Calculated properties

bixbyite In2O3 (space group Ia-3), H_i–C_O complex, charge 0, spin 1/2, about C1 symmetry, nucleus: In with 5 O at 2.14 to 2.26 Å and 1 C at 2.20 Å, 2.2 Å from the atom with the most spin
functional: HSE06
remark: this charge is never the stable one; the isotropic part lacks core polarization
isotropic ¹¹⁵In hyperfine coupling a: -49.2 MHz
axial ¹¹⁵In hyperfine coupling b (A∥ = a + 2b): 13.9 MHz